Computed values

| Formula | Symmetry | Functional | Mass density [g/cm3] | Decomposition energy ΔEd (compound minus competing phases) [meV/atom] | Atomisation energy per atom [eV atom⁻¹] |
|---|---|---|---|---|---|
| Li6Co3I14 | P2/m, monoclinic | r2SCAN+rVV10 | 4.23 | 64 | 2.70 |